Computed values

At the HSE06 hybrid DFT level, TlCuZrS3 (Cmcm) shows an electronic permittivity of 8.32, a refractive index of 2.88, a birefringence of 0.361, a reflectance below the gap of 0.235 and an electronic polarisability of 22.1 Å³ per formula unit.
According to r2SCAN meta-GGA, monoclinic Cu2O14Sr9Zn4 (C2/m, monoclinic) has an isochoric specific heat at 298 K of 0.443 J/(g K).
According to r2SCAN meta-GGA, Ca2B2O5 (P212121) (remark: signs depend on the cell's orientation) has a piezoelectric strain coefficient (d14) of -0.6 pC/N, a piezoelectric strain coefficient (d25) of 4.6 pC/N and a piezoelectric strain coefficient (d36) of 1.5 pC/N.
According to r²SCAN+rVV10 and r²SCAN, monoclinic Al2BiGaS6 (C2/c, monoclinic) has a strongest infrared line of 507 cm-1, a strongest infrared line's intensity of 1227 km/mol, a total infrared intensity of 4584 km/mol and a highest polar longitudinal frequency of 555 cm-1.
At the r²SCAN and r²SCAN+rVV10 level, SrZnSnSe4 (Ama2) (remark: signs depend on the cell's orientation) shows an ions' part of the Pockels coefficient (r51) of -2.16 pm/V, an ions' part of the Pockels coefficient (r42) of 0.71 pm/V, an ions' part of the Pockels coefficient (r23) of 0.20 pm/V, an ions' part of the Pockels coefficient (r13) of 0.32 pm/V and an ions' part of the Pockels coefficient (r33) of -0.16 pm/V.
At the r²SCAN+SOC level, orthorhombic S5SnTb2 (Pbam, orthorhombic) (remark: The undoped crystal's own electrons and holes change the coefficient by 10 μV/K or more up to 10¹⁹ per cm³ at 600 K and up to 10²⁰ at 900 K, and the second set's often at heavier doping and lower temperature too. Those values, of which some even have their sign reversed, hang on the gap, and on giving electrons and holes the same relaxation time. r2SCAN usually makes a gap too narrow. In the DFT code and without spin-orbit coupling, HSE06 gives these bands a gap of 0.93 eV) shows a undoped Seebeck coefficient (c, 300 K) of -655 μV/K, a undoped Seebeck coefficient (c, 600 K) of -360 μV/K and a undoped Seebeck coefficient (c, 900 K) of -262 μV/K.
At the r2SCAN meta-GGA level, rhombohedral B6Ba2O12Sr (R-3c, rhombohedral) shows a highest phonon frequency of 1539 cm-1, a mean phonon frequency of 567 cm-1, a Debye temperature of the mean phonon frequency of 1088 K, a widest phonon gap of 187 cm-1, a zero point energy of 105.5 meV/atom and an isochoric specific heat at 298 K of 0.511 J/(g K).
According to r²SCAN+rVV10 and r²SCAN, triclinic Al2SeTe3Zn (P1, triclinic) has a strongest Raman line of 107 cm-1, a strongest Raman line percent of area of 37, a strongest Raman line efficiency of 2000 ×10⁻⁹ per cm per sr, a total Raman efficiency of 5600 ×10⁻⁹ per cm per sr and a mean electronic permittivity of 7.00.
According to r²SCAN+U and HSE06, Fe2OF3 (Amm2) has a largest longitudinal e of 0.74 C/m², a largest longitudinal d of 10.1 pC/N, a largest shear d of 23.0 pC/N, a size of hydrostatic d of 0.1 pC/N, a largest longitudinal g of 78.0 mV m/N and a largest thickness coupling k2 of 2.2 %.
At the r²SCAN+SOC level, p-type carriers in monoclinic CuS3SnY (P21/m, monoclinic) shows a highest power factor over relaxation time (with a coefficient of at least 100 microvolt per K, 300 K) of 7.6 ×10¹⁰ W/(m K² s).
According to r²SCAN+rVV10, tetragonal Ba5Bi2OS (P4/mmm, tetragonal) (remark: has imaginary modes) has a most imaginary phonon frequency of -77 cm-1, a highest phonon frequency of 382 cm-1 and a highest longitudinal phonon frequency at gamma of 273 cm-1.
At the r²SCAN+SOC level, orthorhombic Na2PdSe2 (Cmc21, orthorhombic) (remark: The undoped crystal's own electrons and holes change the coefficient by 10 μV/K or more up to 10¹⁹ per cm³ at 900 K, and the second set's often at heavier doping and lower temperature too. Those values, of which some even have their sign reversed, hang on the gap, and on giving electrons and holes the same relaxation time. r2SCAN usually makes a gap too narrow. HSE06 gives these bands a gap of 1.54 eV) shows a undoped Seebeck coefficient (a, 600 K) of -631 μV/K, a undoped Seebeck coefficient (a, 900 K) of -418 μV/K, a undoped Seebeck coefficient (b, 600 K) of 310 μV/K, a undoped Seebeck coefficient (b, 900 K) of 184 μV/K, a undoped Seebeck coefficient (c, 600 K) of -162 μV/K and a undoped Seebeck coefficient (c, 900 K) of -212 μV/K.